Computed values

According to MS2, ordered LiIn0.5Al0.5Te2 [I-4] (remark: doubtful: it includes the strain energy of another functional's geometry) has a formation energy of -0.72 eV per atom. At the r2SCAN level, ordered Ta0.5Nb0.5Mo [P4/mmm] shows a resistivity times mean free path, ρλ (in the basal plane) of 6.796 10⁻¹⁶ Ω m² and a resistivity times mean free path, ρλ (along c) of 7.005 10⁻¹⁶ Ω m².